Simulation summary

Compound	Symmetry	System	Theory	Result
Pd2AuZn3	P4/mmm, no. 123	at 10 GPa	HSE06	atomic volume 13.9 A^3/atom
SrNi2Si2N	I4/mmm, no. 139	+3% uniaxial strain along [100]	r²SCAN	electronic DOS in a window of about ±0.2 eV centered on the Fermi energy 0.327 states/eV per atom; energy relative to the unstrained structure 5.128 meV/atom; uniaxial normal stress (compression negative) 3.901 GPa
Cs4Cu4Te3Se	Cm, no. 8	-	evGW@r2SCAN	computed band-gap energy 2.38 eV
La3Y3Au4Zn2	I4/mmm	-	r²SCAN	atomic volume 24.9 A^3/atom
Li2ScAlO4	I-42m	-	r²SCAN	average κL at 300 K 15.78 W/(m·K); κph(300 K) perpendicular to the c axis 17.65 W/(m·K); c-axis lattice thermal conductivity at 300 K 12.03 W/(m·K); average lattice thermal conductivity of the isotopically pure crystal at 300 K 15.85 W/(m·K)
BaZnO2	P3121	-	HSE06	computed smallest direct gap 3.959 eV
KLa2NbO6	C2/m, no. 12	-2% biaxial strain in the (001) plane	HSEsol	atomic volume 15.0 A^3/atom
Ba4SrO5	I4/m, no. 87	-	r2SCAN+D4	hole effective mass (harmonic mean over directions) 0.988 m_e